Computed values

Formula, Space group, System, Theory, Remark, Result
Ta3Pt2Ni, "P21/m, monoclinic", -, PBEsol, -, bulk modulus B0 235 GPa
SmAsSe, P4/nmm, -1.2% biaxial strain in the (001) plane, PBEsol, -, volume 22.1 A^3/atom
CrNi3Al2, "Cmmm, orthorhombic", spins 120° spiral, LDA, doubtful, ΔE relative to the FM-initialised state 92.35 meV per Cr atom
Sc3PtAu2, "P4/mmm, tetragonal", -, PBEsol, -, bulk modulus B0 127 GPa
Mg4TiSnO8, "P-1, triclinic", -1.5% biaxial strain in the (001) plane, rigid-ion Morse (force field), -, strain energy 4.135 meV/atom; mean in-plane stress σ∥ (positive = tensile) -3.534 GPa
Co4Al3Ni3, "P3m1, trigonal", -, PET-OMat-S (machine-learned potential), without LO-TO splitting, top zone-centre optical mode 362 cm^-1
MgPtNiIn, F-43m, -1% uniaxial strain along [111], HSE06, -, calculated band gap 0.00 eV
Mn3AlB4, Pmmm, -, PET-OMat-S (machine-learned potential), -, volume 8.4 A^3/atom
Ti2WS2Se4, "P3m1, trigonal", -, r²SCAN+D3(BJ), -, formation energy per atom -1.04 eV atom⁻¹
CTe2, Pbcn, -, HSE06+D3(BJ), doubtful: it includes the strain energy of another functional's geometry, formation energy per atom 1.31 eV atom⁻¹
TiAgPtAl, "I-4m2, tetragonal", -, r2SCAN, -, volume 15.6 A^3/atom
TiMnCo4Si2, "P4/nmm, tetragonal", -, PBEsol, -, mass per unit volume 7.369 g/cm^3; average distance from each atom to its closest neighbor 2.425 Å; lattice constant a 3.984 Å; c 11.21 Å; average distance from the Si site to its first coordination shell 2.537 Å